CrNbS4 in P-6m2 (P = 2 GPa) was studied in rVV10 (remark: doubtful), where its length of lattice vector a equals 3.220 Å, its c lattice constant equals 11.83 Å, its crystal density equals 4.269 g cm⁻³, its ⟨d_NN⟩ equals 2.408 Å, its minimum first-shell distance around Nb equals 2.467 Å and its maximum distance from Nb to its first-shell neighbors equals 2.467 Å. Mg3ZnSn2O8 in R-3m (-0.8% uniaxial strain along [0001]) was studied in GGA-PBEsol, where its length of lattice vector a equals 6.105 Å, its c lattice constant equals 14.72 Å, its crystal density equals 5.282 g cm⁻³, its ⟨d_NN⟩ equals 2.005 Å, its minimum first-shell distance around O equals 1.969 Å and its maximum distance from O to its first-shell neighbors equals 2.098 Å.